We ran PBEsol on a slab cut parallel to the (10$\bar{1}$0) plane of Sn$_4$AuCo (about 8 Å thick ({211} on the underlying cubic axes), with Bi for the outermost Sn) and found that its theoretical band gap is 0.00 eV.

When a neutral Ga vacancy (site 2 of 4) in Ga$_4$N$_3$As (#6) (32-atom cell) is calculated with r2SCAN, the largest shift of a host atom is 0.603 Å.

We ran PBEsol on the antifluorite K$_2$Po(111) surface (19.1 Å film) and found that its electron affinity is 1.90 eV.

When Zn$_3$CdSe$_3$Te (#156) is calculated with PET-OMat-S (machine-learned potential), the volume is 26.6 Å³/atom.